| crystal | case | theory | Wiberg bond index (WBI) between Sc and Cl | min. Sc–O(aqua) Wiberg bond order (WBO) | largest Sc–O(water) Wiberg bond index |
|---|---|---|---|---|---|
| [ScCl(H2O)7]²⁺ complex in water | SAP geometry, singlet spin state | ωB97M-V/SMD//B3LYP-D4 with no outer waters | 0.61 | 0.28 | 0.33 |